Calculations on Mg6N2PSb (P4/mmm) (-3.6% uniaxial strain along [110]) with HSE06@PBE yield a calculated bandgap energy of 1.76 eV.

Calculations on trigonal W3LiS6 (P-3m1) with GFN1-xTB (tight binding) yield a c33 of 97.83 GPa, a c44 of 28.89 GPa and a Poisson's ratio (Hill) of 0.257.